First-principles data

formula  symmetry  theory  computed Eg [eV]
Pd-Li compound Pd₈Li  I4/mmm  HSE06  0.0